bare W(110), reaction MoO2Cl2 → MoOCl2* + O* at a full inhibitor layer of butanethiol (bound by BuSH → C4H9S* + ½ H2; 6.1 per nm²), 1.48 nm² cell, gas at 10 Pa; transition-state theory on rev-vdW-DF2//r2SCAN+rVV10 (remark: not checked against measurements; from a constrained structure, not a true saddle; the adsorbed precursor is ionized, so this holds only at about one per cell; the inhibitors move aside, over an unknown barrier; the top may be a constrained point on the way into the layer; with estimated vibrations); lg(k/s⁻¹) for the reaction starting from the adsorbed state, 400 °C -10.8
hydroxylated monoclinic HfO<sub>2</sub>(-111) slab with a terminal OH density of 2.3 nm⁻² and a bridging OH density of 2.3 nm⁻², full inhibitor layer of (dimethylamino)trimethylsilane (bound by SiMe3(NMe2) + H* → SiC3H9* + C2H7N), 1.31 nm² surface unit cell, packing density 3.1 molecules/nm²; optB88-vdW//r2SCAN+rVV10 (remark: r2SCAN+rVV10 missed its lab check on layers' densities and losses); mean reaction energy per molecule -1.03 eV
methylated amorphous SiO2 (a model of SiOCH), with 2.8 Si-CH3 and 1.4 OH per nm², reaction C2H3O2* + N2H4 → AcOH + NHNH2* at a full inhibitor layer of acetic acid (bound by AcOH + OH* → C2H3O2* + H2O; 0.7 per nm²), 1.45 nm² cell; rev-vdW-DF2//r2SCAN+rVV10 (remark: r2SCAN+rVV10 missed its lab check on layers' densities and losses; one patch of a glass that a learned potential made; the slab may have a lower form); reaction energy from the separated reactants to the adsorbed products -0.06 eV; E(separated products) − E(separated reactants) 0.34 eV; gaseous product desorption energy 0.39 eV
pristine Ru(0001), reaction Ru(tmm)(CO)3 → C7H5O3Ru* + H* (by C-H scission; Ru(tmm)(CO)3 = tricarbonyl(trimethylenemethane)ruthenium) at a full inhibitor layer of 1-octanethiol (bound by OctSH → C8H17S* + ½ H2; 5.7 per nm²), less one molecule per cell,, in-plane cell area 1.57 nm²; r2SCAN+rVV10 (remark: not checked against measurements; a higher saddle may lie on the way; the inhibitors move aside, over an unknown barrier; the reference layer relaxed to a lower form; the top may be a constrained point on the way into the layer); energy of the transition state with respect to the separated reactants 1.09 eV; TS energy on the inhibited surface relative to that on the uninhibited surface, each at its best site 4.72 eV
bare TiN(100), tricarbonyl(cycloheptatriene)molybdenum adsorbed on a full inhibitor layer of 3-hexyne (bound by hexyne → C6H9* + ½ H2; 2.8 per nm²), less one molecule per cell,, 1.78 nm² cell, gas at 10 Pa; transition-state theory on r2SCAN+rVV10 (remark: not checked against measurements; its electronic state is in doubt; with estimated vibrations); log10 θ<sub>eq</sub> of the intact molecule at 250 °C, neglecting reactions -3.2
bare Cu(110), reaction MoO2Cl2 → MoO2Cl* + Cl* at a full inhibitor layer of butanethiol (bound by BuSH → C4H9S* + ½ H2; 5.6 per nm²), 1.08 nm² cell, gas at 10 Pa; transition-state theory on r2SCAN+rVV10 (remark: not checked against measurements; from a constrained structure, not a true saddle; the inhibitors move aside, over an unknown barrier; the top may be a constrained point on the way into the layer; with estimated vibrations); Arrhenius E<sub>a</sub> of the reaction from the adsorbed state at 400 °C 1.60 eV; lg(k/s⁻¹) for the reaction starting from the adsorbed state, 400 °C 0.2; log10 of the back-reaction rate constant in s⁻¹ at 400 °C -1.3; base-10 logarithm of the per-site forward rate in s⁻¹ at 400 °C, assuming no reverse reaction -9.8